- wurtzite-derived Mg₂PN₃, rhenium atom occupying a magnesium lattice site, 1 in every 16 substituted: r2SCAN (remark: doubtful: two programs disagree under PBEsol) largest local spin magnetic moment μ_spin 1.494 Bohr magnetons
- YNiAl2 in Cmmm, (100) surface, 6.2 Å film: HSE06 (remark: doubtful: it includes the strain energy of another functional's geometry) surface energy σ 1.57 J m⁻²
- open-framework elemental silicon (Si24), titanium on a lattice site (site 3 of 3), 1 in every 36 substituted: MACE-MPA-0 (machine-learned potential) energy of substitution 1.96 eV
- NiCuAl₂ intermetallic in R3m, (112̄0) surface, 8.2 Å slab: r2SCAN surface energy σ 1.38 J m⁻²
- scandium silicide (Sc₅Si₃) in P6₃/mcm, neutral vacancy on the scandium sublattice (15-fold site), supercell of 32 atoms: r2SCAN near-Fermi-level density of states (DOS, window half-width ≈ 0.4 eV) 0.653 states/eV per atom
- Y3NbRu4 in P4/mmm, neutral Ru-on-Nb antisite, 32-atom cell, from the pure elements: BEEF-vdW (remark: doubtful: it includes the strain energy of another functional's geometry) formation enthalpy 2.21 eV
- CuGaSi₂O₆ in R3, neutral gallium on the silicon site (site 2 of 2), supercell of 40 atoms: MS-PBEl total spin magnetic moment of the cell 1 Bohr magnetons, largest local spin magnetic moment μ_spin 0.251 Bohr magnetons
- iron silicide (Fe₁₁Si₅) in Pm3̄m, indium atom occupying an iron lattice site (next to 3 Fe and 5 Si), 9.09% In-doped: HSE12s near-Fermi-level density of states (DOS, window half-width ≈ 0.4 eV) 0.269 states/eV per atom, near-E_F spin polarization -33.39 %, total spin magnetic moment of the cell 28.85 Bohr magnetons, largest local spin magnetic moment μ_spin 3.252 Bohr magnetons
- KRbSn₂SO₂ in C2/m: r2SCAN theoretical band gap E_g 0.83 eV
- Y2IrSi2, (100) film, about 13 Å thick (on the ordered crystal's own axes), with Sc for the outermost Y: r2SCAN work function φ 3.86 eV
- lutetium scandium manganese carbide (LuScMn₄C₄) in F222: MACE-MPA-0 (machine-learned potential) cell volume per atom 10.9 Å3/atom
- magnesium lanthanum cobalt oxide (MgLa₂CoO₆) in R3̄, rhodium atom occupying a cobalt lattice site, 1 in every 4 substituted: HSE06 (remark: doubtful: the cell isn't fully relaxed) theoretical largest gap near E_F 1.599 eV, theoretical energy separation between the highest filled and lowest empty states 1.599 eV, total spin magnetic moment of the cell 4 Bohr magnetons, largest local spin magnetic moment μ_spin 1.012 Bohr magnetons
- magnesium hafnium nitride (MgHf₄N₅), (001)-oriented slab, slab thickness ca. 9 Å, Miller indices {100} referred to the underlying cubic lattice: TASK near-Fermi-level density of states (DOS, window half-width ≈ 0.2 eV) 0.130 states/eV per atom
- MnFeCo2 in I-4m2, Ni substituting for Co (site 2 of 2), 25% Ni: PBEsol (remark: doubtful) near-Fermi-level density of states (DOS, window half-width ≈ 0.4 eV) 1.177 states/eV per atom, near-E_F spin polarization -25.48 %, total spin magnetic moment of the cell 2.096 Bohr magnetons, largest local spin magnetic moment μ_spin 2.341 Bohr magnetons
- MgHfPtPd intermetallic in F4̄3m, (110) surface, 4.6 Å slab: r²SCAN+SOC work function φ 3.97 eV
- BaAg₂Al intermetallic in P6₃/mmc, (101̄0) surface, 4.0 Å slab: HSE03+SOC theoretical band gap E_g 0.00 eV
- lithium manganese iridium oxide (LiMnIrO₆) in P312: PET-OMat-S (machine-learned potential) (remark: without LO-TO splitting) top zone-centre optical mode 659 cm⁻¹
- Ti₂Sn intermetallic in P6₃/mmc, magnesium atom occupying a titanium lattice site (11-fold site), 1 in every 24 substituted: r2SCAN near-Fermi-level density of states (DOS, window half-width ≈ 0.4 eV) 0.834 states/eV per atom
- Hf2ZrS4Se2 in C2: HSE06+D3 (remark: doubtful) conduction-band effective mass 0.57 m₀
- oxovanadium(V) phosphate (VPO₅), ultrathin sheet: r²SCAN+D3(BJ) valence band maximum below the vacuum level 8.05 eV
- yttrium aluminum nitride (Y₆Al₂N) in Fm3̄m: r2SCAN cell volume per atom 24.6 Å3/atom
- Cu2CdGeSSe3 in P1, Hg substituting for Cd, 1 in 5: LDA (remark: doubtful: it includes the strain energy of another functional's geometry) energy of substitution 0.65 eV
- tungsten silicide (W₂Si) in Fddd, gallium atom occupying a silicon lattice site, 1 in every 12 substituted: vdW-DF3-opt2 near-Fermi-level density of states (DOS, window half-width ≈ 0.4 eV) 0.517 states/eV per atom
- Sr2Pt2GaSn3 in P1: PBEsol cell volume per atom 23.5 Å3/atom
- VSnS₃Te in P3m1, neutral vacancy on the vanadium sublattice, vs. pure elements, 24 atoms/cell: rVV10 (remark: doubtful: the cell, or its vacuum, may be too small for this result) formation enthalpy 2.11 eV
- Ti₄Ta₄C₇N in Fdd2, dopants far apart: r2SCAN (remark: doubtful) binding energy E_b of the defect pair (negative for attraction) 0.090 eV
- Rh in Fm-3m, Ni substituting for Rh, 1 in 27: HSE06 near-Fermi-level density of states (DOS, window half-width ≈ 0.4 eV) 0.999 states/eV per atom
- ordered GaP₀.₇₅As₀.₂₅ in Cmc2₁, silicon atom occupying an arsenic lattice site, 1 in every 4 substituted: GAM (remark: doubtful: it includes the strain energy of another functional's geometry) energy of substitution 1.59 eV
- cesium thallium fluoride (CsTlF₂) in C2/m, (001) surface, 10.8 Å slab: PBEsol electron affinity 1.86 eV
- Ca4Sn3GeN8 in R-3m, neutral Ca vacancy (site 1 of 2), 32-atom cell: HSE06 theoretical largest gap near E_F 2.459 eV, theoretical energy separation between the highest filled and lowest empty states 0.000 eV, total spin magnetic moment of the cell 2 Bohr magnetons, largest local spin magnetic moment μ_spin 0.153 Bohr magnetons
- hafnium niobium aluminum carbide (HfNb₂AlC₂) in P6₃/mmc, neutral oxygen at an interstitial site, supercell of 48 atoms: HSE06 near-Fermi-level density of states (DOS, window half-width ≈ 0.4 eV) 0.249 states/eV per atom
- TlMnSbI6 in P312: SevenNet-0 (machine-learned potential) cell volume per atom 44.1 Å3/atom